Simulation summary

Crystal, Space group, Theory, Volume [Å³ per atom]
Ga2SbO5, Cmcm, r²SCAN+rVV10, 12.3
pyrite-type MgO2, -, r2SCAN, 9.4
Ti12O23, C2/m, PBEsol, 11.2
orthorhombic ZrGe, Pnma, r2SCAN, 18.8